First-principles data

Pb3SnSe3Te (space group R3m), -1% biaxial strain in the (0001) plane
functional: r²SCAN+rVV10
ΔE vs. the undeformed cell: 1.380 meV per atom
direction-averaged in-plane stress σ_ip (positive for tension): -0.745 GPa